{"formula": "ScPt9Sn2", "sg": "P4/mmm", "xc": "GGA-PBEsol", "electronic density of states near the Fermi level (within about 0.4 eV) [states/eV per atom]": 0.464}
{"formula": "Zr4RhGa", "sg": "I422", "case": "(100)-oriented surface, 9.9 Å thin film", "xc": "GGA-PBEsol", "WF [eV]": 3.46}
{"formula": "Zr6C2NSe3", "sg": "C2/m", "case": "substitutional iodine on the selenium site (site 1 of 2), 1 of 9 replaced", "xc": "vdW-DF2", "remark": "doubtful: it includes the strain energy of another functional's geometry", "substitution energy E_sub [eV]": 2.21}
{"formula": "Mg2CdZn3O6", "sg": "Pm", "case": "neutral vacant zinc site (site 3 of 3), supercell of 24 atoms", "xc": "r²SCAN", "total spin moment ms of the cell [μ_B]": 2, "highest spin magnetic moment among all atomic sites [μ_B]": 0.401}
{"formula": "Heusler ScCo2Sn", "case": "substitutional tantalum on the scandium site, 1 of 8 replaced", "xc": "GGA-PBEsol", "electronic density of states near the Fermi level (within about 0.4 eV) [states/eV per atom]": 0.515, "spin polarization near the Fermi level [%]": 26.51, "total spin moment ms of the cell [μ_B]": 10.08, "highest spin magnetic moment among all atomic sites [μ_B]": 0.750}
{"formula": "SnSi5Ge8", "sg": "Cm", "xc": "r²SCAN", "density ρ [g/cc]": 4.439, "nearest-neighbor distance averaged over all atoms [Å]": 2.413, "a-axis length [Å]": 13.23, "lattice constant b [Å]": 3.986, "lattice constant c [Å]": 11.98, "angle between the a and c axes of the conventional cell [°]": 95.73}
{"formula": "MgZrSb", "sg": "I4/mmm", "case": "(001)-oriented surface, 14.7 Å thin film", "xc": "r²SCAN", "calculated energy band gap [eV]": 0.00}
{"formula": "AgAu3O6", "sg": "P1", "xc": "LDA", "remark": "doubtful: it includes the strain energy of another functional's geometry", "mixing energy relative to Ag2O3 and Au2O3 in the Fdd2 structure [meV/atom]": -8.898}